Task: estimate the DFT (r2SCAN) result for the 193Ir Mössbauer spectrum of Sr2FeIr2 (space group Immm).
Answer: Mössbauer quadrupole splitting of iridium -3.66 mm/s, Vzz at the Ir nucleus -21.9 ×10²¹ V/m² and ηQ(Ir) 0.72

Task: estimate the DFT (r2SCAN) result for the 193Ir Mössbauer effect in Ca₂IrZn₃Ga₄ (space group P-4m2).
Answer: Mössbauer quadrupole splitting of iridium -2.00 mm/s, Vzz at the Ir nucleus -13.0 ×10²¹ V/m² and ηQ(Ir) 0.00

Q: What does DFT (r2SCAN) give for the 197Au Mössbauer spectrum of Cs2CuAuH6 (space group I4/mmm)?
A: The Mössbauer quadrupole splitting of gold is 9.67 mm/s, the Vzz at the Au nucleus is 91.2 ×10²¹ V/m² and the ηQ(Au) is 0.00.

Q: What does DFT (r2SCAN) give for the 197Au Mössbauer spectrum of Sc4PdAu2Zn (space group R-3m)?
A: The Mössbauer quadrupole splitting of gold is 0.26 mm/s, the Vzz at the Au nucleus is 2.45 ×10²¹ V/m² and the ηQ(Au) is 0.00.

Task: estimate the DFT (r2SCAN) result for the 197Au Mössbauer effect in AgAuSn₄ (space group I-4m2).
Answer: Mössbauer quadrupole splitting of gold -0.78 mm/s, Vzz at the Au nucleus -7.37 ×10²¹ V/m² and ηQ(Au) 0.00

Task: estimate the DFT (r2SCAN) result for the 197Au Mössbauer effect in YPtAu₂ (space group I4/mmm).
Answer: Mössbauer quadrupole splitting of gold -0.07 mm/s, Vzz at the Au nucleus -0.66 ×10²¹ V/m² and ηQ(Au) 0.00

Task: estimate the r2SCAN+rVV10 result for the 197Au Mössbauer effect in C₁₅H₁₉AuClN₃O (space group P2₁).
Answer: Mössbauer quadrupole splitting of gold -7.04 mm/s, Vzz at the Au nucleus -66.4 ×10²¹ V/m² and ηQ(Au) 0.02

Q: What does DFT (r2SCAN) give for the 193Ir Mössbauer effect in 6H-Ba₃YIr₂O₉?
A: The Mössbauer quadrupole splitting of iridium is 4.92 mm/s, the Vzz at the Ir nucleus is 31.9 ×10²¹ V/m² and the ηQ(Ir) is 0.00.